{"formula": "RuGa2 intermetallic", "sg": "Fddd", "case": "at 4.5 GPa", "xc": "DFT-LDA", "lowest optical phonon at the zone centre (negative if imaginary) [cm⁻¹]": 88.74}
{"formula": "B7N2P4As", "sg": "R3m", "xc": "GGA-PBEsol", "lowest optical phonon at the zone centre (negative if imaginary) [cm⁻¹]": 101.1}
{"formula": "Ti2GaGe3 (titanium gallium germanide)", "sg": "Amm2", "case": "+2.4% (001) biaxial strain, out-of-plane dimension fixed", "xc": "GGA-PBEsol", "lowest optical phonon at the zone centre (negative if imaginary) [cm⁻¹]": 94.33}
{"formula": "Ba2LaBiO6 (barium lanthanum bismuth oxide)", "sg": "C2/m", "xc": "r2SCAN meta-GGA", "lowest optical phonon at the zone centre (negative if imaginary) [cm⁻¹]": 56.20}
{"formula": "BCuGaNaO4", "sg": "I-4", "case": "in the CuAgGaBO4 lattice", "xc": "MACE-MPA-0 (machine-learned potential)", "lowest optical phonon at the zone centre (negative if imaginary) [cm⁻¹]": 50.91}
{"formula": "hcp Al", "sg": "P63/mmc", "xc": "EAM (force field)", "lowest optical phonon at the zone centre (negative if imaginary) [cm⁻¹]": 122.9}
{"formula": "Sr2P2O7", "sg": "C2/m", "case": "+3.38% shear strain between [001] and [010]", "xc": "r2SCAN+D4", "lowest optical phonon at the zone centre (negative if imaginary) [cm⁻¹]": 41.53, "mean electronic relative permittivity": 2.577, "long-wavelength refractive index (mean over directions)": 1.605}
{"formula": "TiSe2", "sg": "P42/mnm", "xc": "PET-OMAD-S (machine-learned potential)", "lowest optical phonon at the zone centre (negative if imaginary) [cm⁻¹]": 26.07}
{"formula": "Y3LuB4 (yttrium lutetium boride)", "sg": "Cm", "xc": "r2SCAN meta-GGA", "lowest optical phonon at the zone centre (negative if imaginary) [cm⁻¹]": 111.6}
{"formula": "YGaH6 (yttrium gallium hydride)", "sg": "R-3m", "case": "(0001) biaxial strain, ε = -1%", "xc": "PET-OMAD-S (machine-learned potential)", "lowest optical phonon at the zone centre (negative if imaginary) [cm⁻¹]": 62.34}
{"formula": "SrHfPdAs2", "sg": "I-4m2", "case": "on the lattice of SrHfNiAs2", "xc": "GGA-PBEsol", "lowest optical phonon at the zone centre (negative if imaginary) [cm⁻¹]": 80.68}
{"formula": "In2SSe", "sg": "R3m", "xc": "rev-vdW-DF2", "lowest optical phonon at the zone centre (negative if imaginary) [cm⁻¹]": 41.73}
{"formula": "cadmium metagermanate (CdGeO3)", "sg": "R-3", "case": "in the ZnGeO3 lattice", "xc": "GGA-PBEsol", "lowest optical phonon at the zone centre (negative if imaginary) [cm⁻¹]": 128.3, "mean electronic relative permittivity": 4.390, "long-wavelength refractive index (mean over directions)": 2.095, "birefringence (extraordinary less ordinary index)": -0.043}
{"formula": "alpha-tantalum hemicarbide", "sg": "P-3m1", "case": "[11-20], [1-100] shear strain component = +1.2%", "xc": "MACE-MPA-0 (machine-learned potential)", "lowest optical phonon at the zone centre (negative if imaginary) [cm⁻¹]": 112.6}
{"formula": "Li2InGaTe4", "sg": "I-4", "case": "at 8 GPa", "xc": "SevenNet-0+D3(BJ) (machine-learned potential)", "remark": "doubtful: it relaxed to a cell whose proportions differ from the given one's by over 8%", "lowest optical phonon at the zone centre (negative if imaginary) [cm⁻¹]": -26.39}
{"formula": "Li3Lu2Pb3Pt3Sc", "sg": "Imm2", "xc": "r2SCAN meta-GGA", "lowest optical phonon at the zone centre (negative if imaginary) [cm⁻¹]": 47.51}
{"formula": "Al2BiSbTe4", "sg": "P2/m", "xc": "DFT-LDA", "lowest optical phonon at the zone centre (negative if imaginary) [cm⁻¹]": 10.10}
{"formula": "AsLa2NbO8", "sg": "I-4m2", "case": "(100) biaxial strain, ε = -1%", "xc": "r2SCAN meta-GGA", "lowest optical phonon at the zone centre (negative if imaginary) [cm⁻¹]": 68.81, "mean electronic relative permittivity": 3.572, "long-wavelength refractive index (mean over directions)": 1.890}
{"formula": "Fe3CoMn2", "sg": "P4/mmm", "xc": "MACE-MPA-0 (machine-learned potential)", "lowest optical phonon at the zone centre (negative if imaginary) [cm⁻¹]": 94.06}
{"formula": "LuNO2Ti", "sg": "I2_12_12_1", "case": "in the LaTiNO2 lattice", "xc": "r2SCAN meta-GGA", "remark": "doubtful: two programs disagree under PBEsol", "lowest optical phonon at the zone centre (negative if imaginary) [cm⁻¹]": -128.0}
{"formula": "K3TaS4 (potassium tantalum sulfide)", "sg": "P-43m", "xc": "GGA-PBEsol", "lowest optical phonon at the zone centre (negative if imaginary) [cm⁻¹]": 37.42, "mean lattice thermal conductivity at 300 K [W/(m K)]": 0.469, "mean lattice thermal conductivity at 300 K with a single isotope of each element [W/(m K)]": 0.469}
{"formula": "Si5C", "sg": "P3m1", "xc": "GGA-PBEsol", "lowest optical phonon at the zone centre (negative if imaginary) [cm⁻¹]": 95.54}
{"formula": "In2NP", "sg": "P3m1", "case": "-0.75% biaxial strain in the (0001) plane", "xc": "SevenNet-0+D3(BJ) (machine-learned potential)", "lowest optical phonon at the zone centre (negative if imaginary) [cm⁻¹]": 17.71}
{"formula": "hexagonal CoGeMn", "case": "+3% [11-20] uniaxial strain", "xc": "GGA-PBEsol", "lowest optical phonon at the zone centre (negative if imaginary) [cm⁻¹]": 99.51}